DFT results

We ran r²SCAN on ordered In0.25Ga0.75Sb(010) surface (space group No. 31) and found that its surface energy σ is 0.4 J m⁻².